[r2SCAN meta-GGA] SrCuMn2F8 (Cmmm) (remark: doubtful): formation energy = -2.93 eV atom⁻¹
[r2SCAN meta-GGA] Au4Cu3 (Immm): ρ = 15.48 g/cm3, nearest-neighbor distance averaged over all atoms = 2.685 Å, cell parameter a = 2.821 Å, lattice constant b = 3.553 Å, length of lattice vector c = 20.94 Å, average Cu-site bond length (12 nearest neighbors) = 2.765 Å